First-principles data

YCoAl2 (space group Cmcm) (relaxed using the r2SCAN functional, a the shortest axis and b the longest) was studied in HSE06 hybrid DFT, where its vF (Fermi-surface average) equals 4.83 ×10⁵ m/s.
Within ωB97X-D3(BJ), gaseous Si(SiH3)3⁻ (singlet, anion of: tris(silyl)silicon) is found to have a Hirshfeld atomic charge of central Si of -0.31 e and a Hirshfeld charge on each silyl ligand of -0.23 e.
the gas-phase dissociative ionization e⁻ + RhCp(CO)(NCMe) → Rh(CO)(NCMe)⁺ + Cp + 2 e⁻ (NCMe: acetonitrile) was studied in r2SCAN-D4//ωB97X-D3(BJ) (remark: not checked against measurements; a ground state's spin is unsure), where its 0 K thermochemical threshold energy equals 9.86 eV.
Within DFT (PBEsol), a substitutional tellurium impurity at the Σ5 (310)[001] symmetric tilt grain boundary in face-centered cubic copper (coverage of 1 Te per 0.20 nm² of grain boundary, strained in tension perpendicular to the boundary at 0 K without Poisson contraction, 40-site bicrystal supercell with a smallest lateral dimension of 3.6 Å and boundaries separated by 12 Å) (remark: not checked against measurements) is found to have a segregation-induced change in ideal GB tensile strength relative to the clean GB of -33.0 %.
Si segregant at the Ti-terminated Al(111)/TiN(111) coincidence interface (A = 0.90 nm² per solute, coincidence lattice of 13:12 surface meshes, azimuthal rotation 16.1°, TiN strained by -1.7% and -1.7%) was studied in r2SCAN meta-GGA (remark: not checked against measurements; an idealized interface, with no sites tried inside the TiN), where its impurity segregation energy from substitutional solution in bulk aluminum, energetically most favourable site (negative if bound) equals -0.63 eV.
AlMe2Cl adsorbed on chlorinated monoclinic HfO2(-111), with 2.3 terminal Cl and 6.9 bridging Cl per nm² (coverage 0.76 per nm², intact) was studied in HSE06-D3//r2SCAN+rVV10 (remark: not checked against measurements; counts from the monomer, though the vapour can be largely dimers), where its adsorption energy (negative if bound) equals -0.94 eV.
An O atom (bonded to 1 Ga and 2 Zn at 1.78 to 1.93 Å) in a-InGaZnO4 model prepared by cooling at 270 K/ps (quenched, defect-free, sample ID 1) was studied in LAK on r2SCAN geometries (remark: such values missed their lab check; a learned potential made the glass), where its NQCC C_Q for ¹⁷O equals 4.94 MHz.
Within B2GP-PLYP-D3(BJ)//ωB97X-D3(BJ), gaseous HfI3 (name: hafnium triiodide) (remark: not checked against measurements; a ground state's spin is unsure) is found to have an adiabatic electron affinity of 1.32 eV.